First-principles data

Task: estimate the r²SCAN result for a (001)-oriented surface of orthorhombic Pd5CoFe6 [Immm, no. 71] (film thickness 5.6 Å).
Answer: surface energy σ 1.8 J/m²

Task: estimate the LDA+U result for Zn replacing Cu (Zn_Cu) in tetragonal Cu2BaO2 [I41/amd, no. 141] (1 out of 12) (remark: doubtful: the moment doesn't fit the electron count, so bands are partly filled on this k-mesh).
Answer: total spin moment per cell 0.574 μ_B and largest atomic spin magnetic moment 0.125 μ_B

Q: What does revTPSS give for AlB2P2Sb [P3m1]?
A: The computed band gap is 0.3 eV.

Task: estimate the AM05 result for a neutral vacancy on the In sublattice (V_In) (site 3 of 6) in a sheet of Ga2In6TeSe7 (supercell size: 32 atoms) (remark: doubtful).
Answer: total spin moment per cell 0.333 μ_B and largest atomic spin magnetic moment 0.077 μ_B

Q: What does GGA-PBEsol give for Pb substituting for Al in MgV4AlC2 [P-6m2] (1 in 4)?
A: The electronic density of states near the Fermi level (within about 0.4 eV) is 0.643 states/eV per atom.

Task: estimate the HSE06+D3(BJ) result for neutral antisite Se on the Ga sublattice (Se_Ga) (site 6 of 7) in trigonal AlGa7Te4Se4 [P3m1, no. 156] (supercell size: 48 atoms).
Answer: computed widest DOS gap near the Fermi level EF 0.401 eV, computed energy gap between occupied and unoccupied states 0.401 eV, total spin moment per cell 1 μ_B and largest atomic spin magnetic moment 0.179 μ_B

Task: estimate the r²SCAN result for Mg2Pd3Sn [C2/m].
Answer: elastic Debye temperature θD 290.8 K

Task: estimate the r2SCAN+D3(BJ) result for neutral interstitial Cu (Cu_i) in monoclinic Hg2CdS2Se [C2, no. 5] (24-atom supercell, elemental reference states).
Answer: defect formation enthalpy ΔHf 1.3 eV

Task: estimate the GGA-PBEsol result for orthorhombic Ga2InN2As [Imm2, no. 44].
Answer: electronic density of states near the Fermi level (within about 0.4 eV) 0.160 states/eV per atom

Task: estimate the r²SCAN result for Ca substituting for Sr (site 1 of 2) in Sr8AsP5 [I-4] (12.5% Ca).
Answer: electronic density of states near the Fermi level (within about 0.4 eV) 0.832 states/eV per atom

Task: estimate the GGA-PBEsol result for tetragonal Ir3Hf2Mg [P4/mmm, no. 123] (remark: without LO-TO splitting).
Answer: maximum zone-center phonon frequency (no LO-TO splitting) 325 cm^-1

Task: estimate the GGA-PBEsol result for tetragonal InCuCl4 [I-4, no. 82].
Answer: C13 6.58 GPa, C33 16.85 GPa and C44 7.52 GPa

Q: What does LDA give for a (110)-oriented surface of cubic RhIrMnHf [F-43m, no. 216] (film thickness 8.9 Å)?
A: The net magnetic moment μ is 1.1 μB per atom.

Q: What does TASK give for a (110)-oriented surface of tetragonal Hg2SSe [I-42d, no. 122] (film thickness 12.7 Å)?
A: The valence band maximum below the vacuum level is 5.6 eV.

Task: estimate the GGA-PBEsol result for a (11-20)-oriented surface of rhombohedral CuNi2Ru [R3m, no. 160] (film thickness 5.1 Å).
Answer: surface energy σ 2.6 J/m²

Task: estimate the r²SCAN result for In replacing Ge (In_Ge) in monoclinic Be2Ge2PAs3 [C2, no. 5] (25% In-doped).
Answer: a-axis lattice constant 12.18 Å, unit-cell edge length b 5.368 Å, lattice constant c 5.377 Å, average distance from the dopant site to its 4 nearest neighbors 2.566 Å and relative variation of the volume per atom 2.926 %

Q: What does r²SCAN give for trigonal Mn2TiO6 [P-31m, no. 162] (remark: not the ground state)?
A: The a-axis lattice constant is 4.782 Å and the lattice constant c is 4.300 Å.

Q: What does r²SCAN give for Cd replacing Al (Cd_Al) in rhombohedral Al2Pt4LaMg [R-3m, no. 166] (1 out of 8)?
A: The substitution energy E_sub is 1.6 eV.

Q: What does GGA-PBEsol give for a (010)-oriented surface of monoclinic Al2In3P3Sb2 [Cm, no. 8] (film thickness 8.4 Å)?
A: The surface energy σ is 0.6 J/m².

Q: What does r²SCAN give for a (100)-oriented surface of tetragonal Fe2ThSi2 [I4/mmm, no. 139] (film thickness 8.0 Å) (remark: doubtful: it includes the strain energy of another functional's geometry)?
A: The surface energy σ is 2.3 J/m².

Task: estimate the HSEsol result for a sheet of ZrSnSe4 [P2/c] (2 layers).
Answer: computed band gap 1.1 eV

Task: estimate the BLYP result for tetragonal YBa2O3F [P4/nmm, no. 129] (remark: doubtful).
Answer: harmonic average of the effective mass of holes over crystal directions 2.463 m_e

Q: What does r²SCAN give for triclinic ZrIn3TlTe4 [P-1, no. 2]?
A: The V/N is 33 Å³/atom.

Q: What does r²SCAN give for a (11-20)-oriented surface of rhombohedral LaOH [R-3m, no. 166] (film thickness 4.0 Å)?
A: The computed lowest direct bandgap is 3.859 eV.